Simulation summary

monoclinic Ca$_3$Mg$_7$Pt$_4$ (space group C2/m); DFT-r2SCAN; electronic DOS at the Fermi energy: 0.38 per eV per atom
Ta2Nb3B6 (space group Cmmm); DFT-r2SCAN; electronic DOS at the Fermi energy: 0.24 per eV per atom
Cu3Ag (space group P4/mmm); DFT-r2SCAN; electronic DOS at the Fermi energy: 0.28 per eV per atom
orthorhombic Ba$_3$Pt$_2$Sb$_3$ (space group Cmcm); r²SCAN+rVV10; electronic DOS at the Fermi energy: 0.24 per eV per atom
VAgGa (space group P4/nmm); DFT-r2SCAN; electronic DOS at the Fermi energy: 0.46 per eV per atom
gray As; r²SCAN+rVV10; electronic DOS at the Fermi energy: 0.090 per eV per atom
monoclinic Ca$_8$Rh$_2$Cu (space group Cm); DFT-r2SCAN; electronic DOS at the Fermi energy: 0.53 per eV per atom
Ag3Au6Ga (space group P21/m); DFT-r2SCAN; electronic DOS at the Fermi energy: 0.28 per eV per atom